Simulation summary

Formula & System & Functional & Ru-P bond length (4 nearest P atoms) [Å] & Ru–P stretching force constant for the 4 nearest P neighbors [eV/Å²] \\
\hline
cubic BP & Ru_B center, charge state +1 & DFT-r2SCAN & 2.18 & 17.0 \\